Within r2SCAN, interstitial O paired with Si substituting for Ru in Ru (P63/mmc) (96-atom host supercell, defects separated by 1.67 Å, no host atom adjacent to both, 3 ruthenium atoms next to the oxygen) is found to have a relaxation volume change ΔV_rel on pairing of -2.3 Å3, a maximum displacement d_max of the host atoms of 0.16 Å, a Si Bader charge of 1.23 e, a minimum Si-Ru distance of 2.36 Å, an offset Δr(Si) from the lattice site of 0.46 Å and an O Bader charge of -1.27 e.